PBEsol+SOC predicts that the (110) USeTe surface (Pnma) (t_film = 3.7 Å) has a magnetic moment per atom of 0.54 μB/atom. PBEsol predicts that SrMgZn (P-6m2) has an a of 4.831 Å, a c lattice constant of 4.167 Å, a theoretical density of 3.496 g cm⁻³, an avg. NN distance r_NN of 3.020 Å and a smallest interatomic separation of 2.789 Å. r2SCAN gives Ni3Cu2Ga (Cmmm) an a of 3.674 Å, a b-axis length of 10.90 Å and a c lattice constant of 3.346 Å. HSE06 gives ordered Al₀.₅In₀.₂₅Ga₀.₂₅P₀.₇₅Sb₀.₂₅ (Amm2) an isotropic aggregate V_S of 3.258 km s⁻¹ and an elastic-constant Debye temperature T_D of 375.3 K. r2SCAN+SOC gives the (110) Ba₅Ag surface (P4/mmm) (t_film = 5.9 Å) a DOS within ~0.2 eV of E_F of 1.294 states/eV per atom. r2SCAN gives the (010) ordered In₀.₄Ga₀.₆As₀.₂Sb₀.₈ surface (Imm2) (t_film = 8.8 Å) an E_vac − E_CBM of 4.18 eV. HSE06 gives a neutral S vacancy defect (next to 3 Cd and 1 Zn) in CdZn₅S₂Se₄ (P3m1) (36-atom supercell, referenced to the pure elements) a formation energy of 2.69 eV. r2SCAN+SOC predicts that a substitutional La impurity at the Y site in YPtSn (P31m) (1 out of 9) (remark: doubtful: it includes the strain energy of another functional's geometry) has a substitution energy of 0.22 eV. SevenNet-0 (machine-learned potential) gives the (112̄0) CaVGe₃ surface (P6₃/mmc) (t_film = 9.2 Å) a γ_surf of 1.02 J/m². HISS gives Nb₅V (C2/m) (remark: doubtful: it relaxed to a cell whose proportions differ from the given one's by over 8%) a DOS within ~0.4 eV of E_F of 1.032 states/eV per atom. PBEsol predicts that Ni₂B₂ClF₉ (P1) (dopants close together) (remark: not the ground state; doubtful) has a calculated largest spacing between adjacent energy levels near the Fermi level of 2.533 eV. mBEEF predicts that a substitutional I impurity at the Te site (site 3 of 3) in Au₂GaTe₃ (Cc) (1 out of 18) has a DOS within ~0.4 eV of E_F of 0.358 states/eV per atom. r2SCAN gives a neutral Co-on-Al antisite defect in FeCoNiAl (F4̄3m) (32-atom supercell) a DOS within ~0.4 eV of E_F of 0.556 states/eV per atom, a spin polarization near E_F of -45.84 % and a largest local spin magnetic moment μ_spin of 3.182 μ_B. HSE06 predicts that CePd₂In₈ (C2/m) has a DOS within ~0.4 eV of E_F of 0.450 states/eV per atom. HSE06+D3 gives TeSe₂ (R3̄m) a calculated E_g^dir of 0.531 eV. RS-DDH predicts that a neutral Be-on-Zn antisite (site 1 of 4) in Be2Zn4SSe5 (P3m1) (48-atom cell) has a calculated largest spacing between adjacent energy levels near the Fermi level of 3.095 eV and a calculated occupied-unoccupied gap of 3.095 eV.